Calculated properties

| Crystal | Case | Theory | Result |
|---|---|---|---|
| the first transition state in the aqueous cleavage of the Si-N bond of Si(SiH3)3-NHSiH3 (a cluster model of silicon-rich nitride) by HF with H3O⁺ | 3 further explicit waters, etchant at 1 mol/L, its parts already together, associative path; at this point: Si-F forms and 2 H transfers | B3LYP-D4/C-PCM | interatomic distance r(Si-N) for the bond to the departing group 1.932 Å; magnitude of the imaginary vibrational frequency 122 cm^-1; d(Si–F) of the forming bond 2.388 Å; angle between the incoming and leaving groups at the reaction center 180 ° |
| second transition-state structure of F⁻-induced Si-N bond rupture in aqueous SiF<sub>3</sub>-N(SiH<sub>3</sub>)<sub>2</sub> (Si₃N₄ cluster) | 2 further explicit waters, etchant at 1 mol/L, associative path; at this point: Si-O forms | B3LYP-D4/C-PCM | interatomic distance r(Si-N) for the bond to the departing group 1.755 Å; magnitude of the imaginary vibrational frequency 88 cm^-1; d(Si–O) of the forming bond 2.628 Å; angle between the incoming and leaving groups at the reaction center 180 ° |